- orthorhombic Ti3W2O12 (Pbcn): MPB, on r2SCAN with the gap of HSE06 minimum center-to-center spacing of two waveguides at a wavelength of 633 nm 1012 nm
- cubic BaZrO3 (Pm-3m): MPB, on r2SCAN with the gap of HSE06 minimum center-to-center spacing of two waveguides at a wavelength of 633 nm 1069 nm
- scheelite-type BaWO4 (I4_1/a): MPB, on r2SCAN with the gap of HSE06 minimum center-to-center spacing of two waveguides at a wavelength of 633 nm 1334 nm
- monoclinic Mg3WO6 (P2_1/c): MPB, on r2SCAN with the gap of HSE06 minimum center-to-center spacing of two waveguides at a wavelength of 633 nm 1017 nm
- Sr2YTaO6 (P21/c): MPB, on r2SCAN with the gap of HSE06 minimum center-to-center spacing of two waveguides at a wavelength of 633 nm 1177 nm
- Sn6SiO8 (P63mc): MPB, on r2SCAN with the gap of HSE06 minimum center-to-center spacing of two waveguides at a wavelength of 633 nm 776 nm
- alumotantite (AlTaO4): MPB, on r2SCAN with the gap of HSE06 minimum center-to-center spacing of two waveguides at a wavelength of 633 nm 996 nm
- orthorhombic Ti3Sn7O20 (Cmmm), gap: own, wavelength: 633, height: 127: MPB, on r2SCAN minimum center-to-center spacing of two waveguides at a wavelength of 633 nm 815 nm
- cubic In2O3: MPB, on r2SCAN with the gap of HSE06 minimum center-to-center spacing of two waveguides at a wavelength of 633 nm 1108 nm